DFT results

Calculations on the point defect Au_Rh^× in RhAu2Bi4 intermetallic (C2/m) (28-atom cell) with BLYP yield a mean density of states in a window of roughly ±0.4 eV centred on EF of 0.474 states/eV per atom.
Calculations on Mg5AgZn2 intermetallic (I4/mcm) with r2SCAN+SOC (remark: doubtful: it includes the strain energy of another functional's geometry) yield an enthalpy of formation of -0.08 eV/atom.
With r2SCAN, we obtain for the bismuth indium sulfide BiIn3S6 (P2_1/m) a minimum nearest-neighbour distance of 2.510 Å.
Calculations on the cesium potassium gold carbide CsK2Au3C6 (C2/m) with GAM (remark: doubtful) yield a CBM effective mass of 0.45 m_0.